Simulation summary

ωB97M-V//r²SCAN+rVV10 predicts that the reaction Y* + 3 F* + 3 HNMe2(g) → Y vacancy + Y(NMe2)3(g) + 3 HF(g) at a top Y atom (originally bonded to 3 O and 3 F) on fluorinated Y₂O₃(111) surface of the bixbyite phase at a F coverage of 3.1 nm⁻² (1.94 nm² cell) (remark: r2SCAN+rVV10 missed its lab check on which materials etch) has an overall reaction energy, normalized per atom removed of 13.44 eV.
r²SCAN+rVV10 gives the reaction Al* + 3 HCl(g) + THF(g) → Al vacancy holding 3 H + AlCl3(THF)(g) at a top Al atom (originally bonded to 3 O) on bare α-Al2O3(0001) (1.37 nm² cell) (remark: not checked against measurements) an overall reaction energy, normalized per atom removed of -3.05 eV.
rev-vdW-DF2//r²SCAN+rVV10 gives the reaction Al* + 3 F* + SiBr4(g) → Al vacancy + AlF2Br(g) + SiFBr3(g) at a top Al atom (originally bonded to 6 F) on α-AlF3(01-12) at its sixfold site (1.92 nm² cell) (remark: r2SCAN+rVV10 missed its lab check on which materials etch) an overall reaction energy, normalized per atom removed of 4.58 eV.
ωB97M-V//r²SCAN+rVV10 predicts that the reaction Hf* + 4 F* + 4 C2H6(g) → Hf vacancy + Hf(C2H5)4(g) + 4 HF(g) at a top Hf atom (originally bonded to 6 F) on HfF4(-111) (1.78 nm² cell) (remark: r2SCAN+rVV10 missed its lab check on which materials etch) has an overall reaction energy, normalized per atom removed of 12.90 eV.
ωB97M-V//r²SCAN+rVV10 predicts that the reaction Zr* + 4 F* + 3 SiBr4(g) → Zr vacancy + ZrFBr3(g) + 3 SiFBr3(g) at a top Zr atom (originally bonded to 6 F; already out on the surface, 6.4 Å from its lattice site) on F-covered monoclinic ZrO₂(1̄11), 18.0 F atoms/nm² (in a rebuilt form of the surface, 1.33 nm² cell) (remark: r2SCAN+rVV10 missed its lab check on which materials etch; the surface has many rebuilt forms, and lower ones may exist; the surface is metastable, as it has a lower form) has an overall reaction energy, normalized per atom removed of 1.57 eV.
ωB97M-V//r²SCAN+rVV10 predicts that the reaction Sn* + 4 F* + 2 N2H4(g) → Sn vacancy + SnF4(N2H4)2(g) at a top Sn atom (originally bonded to 5 O and 1 F) on fluorinated (110)-oriented rutile SnO₂ with a surface fluorine concentration of 9.3 atoms nm⁻² (1.29 nm² cell) (remark: not checked against measurements; sensitive to the slab's thickness) has an overall reaction energy, normalized per atom removed of 3.33 eV.
RPBE//r²SCAN+rVV10 predicts that the reaction Ga* + 3 F* + 3 SiBr4(g) → Ga vacancy + GaBr3(g) + 3 SiFBr3(g) at a top Ga atom (originally bonded to 5 F) on GaF₃(011̄2) at its fivefold site (2.01 nm² cell) (remark: r2SCAN+rVV10 missed its lab check on which materials etch) has an overall reaction energy, normalized per atom removed of -0.60 eV.
r²SCAN+rVV10 predicts that the reaction Hf* + 4 F* + 3 H2(g) → Hf vacancy + HfH3F(g) + 3 HF(g) at a top Hf atom (originally bonded to 6 F) on amorphous form of HfOF₂ (1.39 nm² cell) (remark: this method missed its lab check on which materials etch; one site of one small amorphous model) has an overall reaction energy, normalized per atom removed of 9.95 eV.
RPBE//r²SCAN+rVV10 predicts that the etch reaction ZnF2(s) + DME(g) → ZnF2(DME)(g) (DME = 1,2-dimethoxyethane) of bulk solid ZnF₂ in P42/mnm (remark: only r2SCAN+rVV10 has a lab check's verdict) has an overall reaction energy, normalized per atom removed of 0.80 eV.
RPBE//r²SCAN+rVV10 predicts that the etch reaction LaCl3(s) + 3 Hacnac(g) → La(acnac)3(g) + 3 HCl(g) (acnac = 4-iminopent-2-en-2-olate) of bulk LaCl3 in P63/m (remark: only r2SCAN+rVV10 has a lab check's verdict) has an overall reaction energy, normalized per atom removed of 2.37 eV.
RPBE//r²SCAN+rVV10 gives the reaction Ba* + 2 F* + PMe3(g) → Ba vacancy + BaF2(PMe3)(g) at a top Ba atom (originally bonded to 7 F) on BaF₂(111) (1.48 nm² cell) (remark: not checked against measurements) an overall reaction energy, normalized per atom removed of 3.96 eV.
r²SCAN+rVV10 predicts that the reaction Fe* + CH3COOH(g) → Fe(CH3COO)(g) + 0.5 H2(g) at the added Fe atom (originally bonded to 4 Fe) on Fe(110) + adatom (1.44 nm² cell) (remark: not checked against measurements) has an overall reaction energy, normalized per atom removed of 2.75 eV.